Simulation summary

Ni3Sb (space group No. 221) by hybrid DFT (HSE06) (remark: doubtful: it includes the strain energy of another functional's geometry) → energy of formation -0.17 eV per atom [experiment: Ni3Sb (δ, Pmmn): formation enthalpy = -0.195 eV/atom]
Ca4YSe5 (space group I4/m) by DFT (r2SCAN) → energy of formation -2.25 eV per atom
MoPt4 (space group No. 87) by r2SCAN+SOC (remark: doubtful: it includes the strain energy of another functional's geometry) → energy of formation -0.26 eV per atom
V3Ru3Ga2 (space group No. 160) by DFT (PBEsol) → energy of formation -0.37 eV per atom
SrAl2Ge2O8 (space group No. 147) by DFT (r2SCAN) → energy of formation -2.71 eV per atom
CoInSn (space group P4/mbm) by vdW-DF-cx (remark: doubtful: it includes the strain energy of another functional's geometry) → energy of formation -0.01 eV per atom
CsKZn2SbP (space group No. 12) by DFT (PBEsol) → energy of formation -0.38 eV per atom
Zr5Rh4Cu (space group No. 123) by PET-OMAD-S (machine-learned potential) → energy of formation -0.63 eV per atom
NiCo2Ge2 (space group No. 187) by DFT (r2SCAN) (remark: not the ground state) → energy of formation -0.06 eV per atom
TiCuAu8 (space group No. 12) by DFT (LDA) (remark: doubtful: it includes the strain energy of another functional's geometry) → energy of formation -0.13 eV per atom
Zr2IrP (space group No. 11) by SG4 (remark: doubtful: it includes the strain energy of another functional's geometry) → energy of formation -1.13 eV per atom
Sr3As2 (space group P-3m1) by WC (remark: doubtful: it includes the strain energy of another functional's geometry) → energy of formation -1.23 eV per atom [experiment: Sr3As2 (phase not stated): formation enthalpy = -147.3 kcal/mol (298 K)]
Sc2Co3In (space group P63/mmc) by DFT (r2SCAN) (remark: doubtful) → energy of formation -0.29 eV per atom
SnPb5S3Te3 (space group No. 8) by DFT (PBEsol) → energy of formation -0.40 eV per atom
PdF4 (space group Cmce), sheet, 1 layer by rev-vdW-DF2 (remark: doubtful: it includes the strain energy of another functional's geometry) → energy of formation -1.11 eV per atom
SrMn2SiGe (space group Cmcm) by optB86b-vdW (remark: doubtful: it includes the strain energy of another functional's geometry) → energy of formation -0.21 eV per atom
Ga4SbP3 (space group No. 186) by r2SCAN+D3(BJ) (remark: doubtful: it includes the strain energy of another functional's geometry) → energy of formation -0.39 eV per atom
Pt2Pd4In (space group No. 12) by WC (remark: doubtful: it includes the strain energy of another functional's geometry) → energy of formation -0.26 eV per atom
Cs2MoOCl5 (space group No. 107) by DFT (PBEsol) → energy of formation -1.68 eV per atom
Sc8Ta (space group No. 139) by DFT (PBEsol) → energy of formation 0.09 eV per atom
Hf2ZrNbS8 (space group No. 6), ultrathin sheet, 1 layer by vdW-DF3-opt2 (remark: doubtful: it includes the strain energy of another functional's geometry) → energy of formation -1.49 eV per atom
SrCaIrGaO6 (space group Cm) by DFT (PBEsol) → energy of formation -2.01 eV per atom
RbTiSe2 (space group No. 15) by DFT (PBEsol) → energy of formation -1.17 eV per atom
SbP5 (space group No. 11) by rVV10 (remark: doubtful: it includes the strain energy of another functional's geometry) → energy of formation 0.08 eV per atom
HfZrNi3 (space group No. 36) by r2SCAN+rVV10 → energy of formation -0.39 eV per atom
yttrium tetraboride (space group No. 127) by DFT (r2SCAN) → energy of formation -0.67 eV per atom [experiment: formation enthalpy = -261.7 kJ/mol (UB4 type, 298 K, reaction calorimetry with Pt)]
CaCdNb4O12 (space group No. 12) by DFT (r2SCAN) → energy of formation -2.87 eV per atom
Li3Lu3SeS5 (space group Cm) by r2SCAN+rVV10 → energy of formation -2.13 eV per atom
BiSF (space group No. 186) by hybrid DFT (HSE06) → energy of formation -1.23 eV per atom
Hf3Zr2S9Te (space group Cm), sheet, 1 layer by r2SCAN+rVV10 (remark: doubtful: it includes the strain energy of another functional's geometry) → energy of formation -1.72 eV per atom
In2AlGaSe4 (space group P1) by PET-OMat-S (machine-learned potential) → energy of formation -0.59 eV per atom
AgAl (space group No. 11) by hybrid DFT (HSE06) (remark: doubtful: it includes the strain energy of another functional's geometry) → energy of formation -0.04 eV per atom